Simulation summary

indium monosulfide (Pnnm); r2SCAN meta-GGA; distance from In to its farthest first-shell neighbor 2.800 Å
LiInO (C2/m), P = 2 GPa; r2SCAN meta-GGA; distance from In to its farthest first-shell neighbor 2.781 Å; dilatation ΔV/V -3.348 %
Mg₂GaAlIn₂O₈ (Pm), uniaxially strained by +2% along [001]; DFT (PBE); distance from In to its farthest first-shell neighbor 2.252 Å; average lateral strain -0.585 %
Ag2In (Cm), -2.4% biaxial strain in the (001) plane; r2SCAN meta-GGA; distance from In to its farthest first-shell neighbor 3.092 Å; ε⊥ (normal to the (001) plane) 3.079 %
In2Al2AsPSb2 (Pmm2); DFT (PBE); distance from In to its farthest first-shell neighbor 2.806 Å
GaIn₃AsSb₃ (Cm), uniaxially strained by -1.5% along [100]; DFT (PBEsol); distance from In to its farthest first-shell neighbor 2.816 Å; average lateral strain 0.370 %
InCdAgSb₂ (Cmc2₁), under biaxial strain of -1% in the (001) plane; DFT (PBE); distance from In to its farthest first-shell neighbor 3.137 Å; ε⊥ (normal to the (001) plane) 1.056 %
Al₄In₄As₇Sb (Pm), under biaxial strain of +1% in the (001) plane; DFT (PBE); distance from In to its farthest first-shell neighbor 2.823 Å; ε⊥ (normal to the (001) plane) -1.034 %
GaIn₂Sb₃ (Pm), uniaxially strained by +3% along [001]; DFT (PBE); distance from In to its farthest first-shell neighbor 2.925 Å; average lateral strain -0.581 %
GaYInScN₄ (P2/m), uniaxially strained by +0.8% along [100]; DFT (PBEsol); distance from In to its farthest first-shell neighbor 2.435 Å; average lateral strain -0.158 %
AuAg9In2 (Cmmm); r2SCAN meta-GGA; distance from In to its farthest first-shell neighbor 3.007 Å
InCd₃ (Immm); DFT (PBEsol); distance from In to its farthest first-shell neighbor 3.231 Å